crystal & symmetry & case & functional & remark & formation energy [eV] \\
\hline
rhombohedral Sc₈As₃Te₃Se & R-3m, no. 166 & neutral tellurium self-interstitial (Teᵢ), 30-atom cell, from the pure elements & SCAN+rVV10 & doubtful: it includes the strain energy of another functional's geometry & -3.53 \\
monoclinic InAl₂BP₄ & Pm, no. 6 & neutral indium-on-boron antisite (In_B), 32-atom cell, from the pure elements & HSE06 hybrid DFT & doubtful: it includes the strain energy of another functional's geometry & -1.73 \\
rhombohedral Ca₂IrB & R3m, no. 160 & neutral boron vacancy (V_B), 28-atom cell, from the pure elements & PET-MAD-S 1.6 (machine-learned potential) & - & 1.17 \\
tetragonal SrRhIrGe₂ & I-4m2, no. 119 & neutral germanium vacancy (V_Ge), 25-atom cell, from the pure elements & mBEEF & doubtful: it includes the strain energy of another functional's geometry & 3.16 \\
BaPtBi & P-6m2 & neutral Pt vacancy, 24-atom cell, from the pure elements & HSE06 hybrid DFT & doubtful: it includes the strain energy of another functional's geometry & 0.92 \\
cubic ScAgCuAl & F-43m, no. 216 & neutral silver-on-aluminum antisite (Ag_Al), 32-atom cell, from the pure elements & vdW-DF-cx & doubtful: it includes the strain energy of another functional's geometry & 0.83 \\
Ti3Nb2Al2 & R-3m & neutral Al-on-Ti antisite (next to 4 Al, 6 Nb and 4 Ti), 28-atom cell, from the pure elements & PET-MAD-S 1.6 (machine-learned potential) & - & -0.30 \\
orthorhombic Cs₄Au₂AsBi & Amm2, no. 38 & neutral arsenic vacancy (V_As), 32-atom cell, from the pure elements & TM & doubtful: it includes the strain energy of another functional's geometry & 2.46 \\
trigonal Ge₂Bi₂Te₅ & - & neutral interstitial lithium (Liᵢ), 36-atom cell, from the pure elements & rev-vdW-DF2 & - & -0.79 \\
hexagonal Sc₂Co₃Si & P6₃/mmc, no. 194 & neutral cobalt-on-scandium antisite (Co_Sc), 36-atom cell, from the pure elements & r²SCAN+rVV10 & doubtful: it includes the strain energy of another functional's geometry & 0.90 \\
tetragonal Zr₂NbSi₂ & P4/mbm, no. 127 & neutral interstitial hydrogen (Hᵢ), 30-atom cell, from the pure elements & DFT (PBEsol) & - & -0.97 \\
hexagonal KAs₄O₆Br & P6/mmm, no. 191 & neutral interstitial copper (Cuᵢ), 36-atom cell, from the pure elements & MACE-MPA-0+D3(BJ) (machine-learned potential) & - & 0.50 \\
cubic NaCaCoH₆ & F-43m, no. 216 & neutral sodium vacancy (V_Na), 36-atom cell, from the pure elements & HSE06 hybrid DFT & doubtful: it includes the strain energy of another functional's geometry & 4.49 \\
FePd3 & I4/mmm & neutral Pd vacancy (site 1 of 3), 32-atom cell, Pd-rich & r2SCAN meta-GGA & - & 1.55 \\
orthorhombic Sb₂SeTe₂ & Pnma, no. 62 & neutral antimony-on-selenium antisite (Sb_Se), 40-atom cell, from the pure elements & DFT (PBEsol) & - & 1.37 \\
cubic IrIn₂ & Fm-3m, no. 225 & neutral iridium-on-indium antisite (Ir_In), 24-atom cell, Ir-rich & r2SCAN meta-GGA & doubtful & 1.35 \\
triclinic Pt₅Cu₄ & P1, no. 1 & neutral platinum vacancy (V_Pt) (site 2 of 5), 36-atom cell, Pt-rich & HSE06 hybrid DFT & doubtful: it includes the strain energy of another functional's geometry & 1.35 \\
tetragonal Cu₃AlTe₄ & I-42m, no. 121 & neutral aluminum vacancy (V_Al), 32-atom cell, from the pure elements & optB88-vdW & doubtful: it includes the strain energy of another functional's geometry & 2.44 \\
rhombohedral SrTiO₃ & R-3c, no. 167 & neutral titanium vacancy (V_Ti), 40-atom cell, from the pure elements & r²SCAN-L & doubtful: it includes the strain energy of another functional's geometry & 15.00 \\
trigonal SnPt₂S₂Se₄ & P3m1, no. 156 & neutral sulfur-on-platinum antisite (S_Pt) (next to 6 Se), 36-atom cell, from the pure elements & HSE06+D3(BJ) & doubtful: it includes the strain energy of another functional's geometry & 2.64 \\
rhombohedral K₂MgC₂O₆ & R-3m, no. 166 & neutral carbon vacancy (V_C), 44-atom cell, from the pure elements & r2SCAN meta-GGA & doubtful & 10.40 \\
trigonal ordered Sn₀.₃₁₂₅Ge₀.₃₇₅Si₀.₃₁₂₅ & P3m1, no. 156 & neutral germanium vacancy (V_Ge) (site 1 of 6), 64-atom cell, from the pure elements & DFT-LDA & doubtful: it includes the strain energy of another functional's geometry & 3.22 \\
In7GaP3As5 & P1 & neutral As vacancy (site 3 of 5), 32-atom cell, from the pure elements & PET-OMat-S (machine-learned potential) & - & 2.16 \\
monoclinic Zr₆C₅O & C2/m, no. 12 & neutral carbon vacancy (V_C) (site 2 of 3), 36-atom cell, from the pure elements & PET-MAD-S 1.6 (machine-learned potential) & - & 1.98 \\